DFT results

| formula | symmetry | system | theory | result |
|---|---|---|---|---|
| Cr10FeCo | I4/mmm | - | SevenNet-0 (machine-learned potential) | G$_{VRH}$ 21.48 GPa; Hill Young's modulus E$_H$ 62.55 GPa; single-crystal elastic constant C11 298.2 GPa; single-crystal elastic constant C12 227.9 GPa; single-crystal elastic constant C13 195.7 GPa; single-crystal elastic constant C33 298.9 GPa |
| InAlPt$_2$Ta$_2$ | P$\bar{4}$m2, no. 115 | - | SevenNet-l3i5 (machine-learned potential) | G$_{VRH}$ 25.74 GPa; Hill Young's modulus E$_H$ 73.19 GPa; single-crystal elastic constant C11 194.5 GPa; single-crystal elastic constant C12 145.0 GPa; single-crystal elastic constant C13 130.6 GPa; single-crystal elastic constant C33 199.0 GPa |
| K$_2$RbP | Pm$\bar{3}$m, no. 221 | - | SevenNet-l3i5 (machine-learned potential) | G$_{VRH}$ 4.09 GPa; Hill Young's modulus E$_H$ 10.72 GPa; highest Γ-point phonon frequency of the simulation cell 222.4 cm⁻¹; total energy with respect to the Fm$\bar{3}$m-ordered phase 87.23 meV/atom; ν$_H$ 0.309; speed of sound (longitudinal, polycrystalline) 2.724 km s⁻¹ |
| TaGa$_2$PO$_8$ | Cmmm, no. 65 | 6 GPa | PBEsol | G$_{VRH}$ 118.9 GPa; Hill Young's modulus E$_H$ 308.4 GPa; ν$_H$ 0.297; speed of sound (longitudinal, polycrystalline) 7.675 km s⁻¹; aggregate shear-wave velocity V$_S$ 4.121 km s⁻¹ |